{"formula": "Y2Au3Al5", "sg": "Ibam, #72", "xc": "r2SCAN", "real relative permittivity (n² − k²) at 633 nm": 0.39, "dielectric loss factor ε″ at 633 nm wavelength": 15}
{"formula": "Ca5Au2Cd", "sg": "I4/mcm, #140", "xc": "r2SCAN", "real relative permittivity (n² − k²) at 633 nm": -12, "dielectric loss factor ε″ at 633 nm wavelength": 9.9}
{"formula": "MgGa4", "sg": "I4/mmm, #139", "xc": "r2SCAN", "real relative permittivity (n² − k²) at 633 nm": -5.1, "dielectric loss factor ε″ at 633 nm wavelength": 49}
{"formula": "ZrCoZnAl", "sg": "F-43m, #216", "xc": "r2SCAN", "real relative permittivity (n² − k²) at 633 nm": 6.6, "dielectric loss factor ε″ at 633 nm wavelength": 20}
{"formula": "MgGa5Al", "sg": "P4/mmm", "xc": "r2SCAN", "real relative permittivity (n² − k²) at 633 nm": -41, "dielectric loss factor ε″ at 633 nm wavelength": 37}
{"formula": "LaRhPdGe2", "sg": "P4/nmm, #129", "xc": "r2SCAN", "real relative permittivity (n² − k²) at 633 nm": -1.8, "dielectric loss factor ε″ at 633 nm wavelength": 16}
{"formula": "Nb2RhPd", "sg": "P4/mmm, #123", "xc": "r2SCAN", "real relative permittivity (n² − k²) at 633 nm": -11, "dielectric loss factor ε″ at 633 nm wavelength": 30}
{"formula": "Zr3Bi", "sg": "P21/m, #11", "xc": "r2SCAN", "real relative permittivity (n² − k²) at 633 nm": 4.0, "dielectric loss factor ε″ at 633 nm wavelength": 19}